Simulation summary

- hexagonal CuSe, +3% biaxial strain in the (0001) plane, other dimensions held: PBEsol average nearest-neighbour interatomic distance 2.405 Å, d_min(Cu–first shell) 2.355 Å, distance from Cu to its farthest first-shell neighbor 2.459 Å
- PbSiP2 (P3m1, no. 156), -1.5% biaxial strain in the (0001) plane, other dimensions held: PBE+D3(BJ) DOS within ~0.2 eV of EF 0.097 states/eV per atom, ΔE vs. the undeformed cell 5.012 meV/atom, half-trace of the in-plane stress tensor (compression negative) -2.052 GPa
- ordered W0.5Mo0.5S1.5Se0.5 (P3m1, no. 156), +2% biaxial strain in the (0001) plane, other dimensions held: HSE06@PBE calculated E_gap 1.01 eV
- As (Pm-3m, no. 221): LDA (remark: doubtful) DOS within ~0.2 eV of EF 0.433 states/eV per atom